PET-OMAD-S (machine-learned potential) predicts that Ge$_{3}$C (11-20) in P3m1 (5.3 Å film) has a surface energy of 0.69 J/m2.
LDA predicts that Si substituting for Ge (next to 4 Ge) in SnGe3 in R3m (under +0.5% of biaxial strain in the (0001) plane ({111} on the underlying cubic axes), 1 in 21) has a substitution energy of 0.16 eV.
PBE predicts that pyrite-type magnesium ditelluride (111) in Pa-3 (4.1 Å film) has a work function of 4.73 eV.
PBE gives a neutral vacancy on the Sn sublattice (V$_{Sn}$) in antiperovskite Ca$_{3}$SnO in Pm-3m (35-atom cell, from the pure elements) (remark: doubtful: it includes the strain energy of another functional's geometry) a defect formation energy of 4.01 eV.
PBE predicts that Ba$_{3}$TiO$_{5}$ in I4/mcm has a lattice constant a of 7.424 Å, a lattice constant c of 11.98 Å, a density of 5.430 g/cm³, a mean distance to the nearest neighbour of 2.245 Å and a mean distance from Ti to its 4 nearest neighbours of 1.827 Å.
PET-OMAD-S (machine-learned potential) predicts that TaNbN$_{2}$ in P-6m2 has a shear modulus (Hill average) of 180.1 GPa, a Young's modulus (Hill average) of 451.6 GPa, an elastic constant C11 of 527.3 GPa, an elastic constant C12 of 202.3 GPa, an elastic constant C13 of 187.8 GPa and an elastic constant C33 of 538.5 GPa.
PBEsol gives Ga$_{2}$PSb (11-20) in P3m1 (8.1 Å film) a surface energy of 0.45 J/m2.
PBEsol gives the (11-20) surface of In4GaPAs4 in R3m (6.3 Å film) a theoretical smallest direct gap of 0.685 eV.
MACE-MPA-0 (machine-learned potential) gives Ge replacing In (Ge$_{In}$) in hexagonal indium mononitride (1 in 18) a substitution energy of -0.13 eV.
PBE gives scandium(III) phosphate in I-4 an energy of formation of -2.83 eV/atom.
Measurements on CdO (Fm-3m) find a mean surface energy of 0.5 J/m² (rough surface enthalpy from heat of dissolution of powder, heat of solution calorimetry). PBEsol gives B1 cadmium monoxide (001) (7.2 Å film) (remark: doubtful: it includes the strain energy of another functional's geometry) a surface energy of 0.76 J/m2.
MACE-MPA-0 (machine-learned potential) gives aluminium monoxycarbide (11-20) in P-6m2 (8.7 Å film) a surface energy of 1.28 J/m2.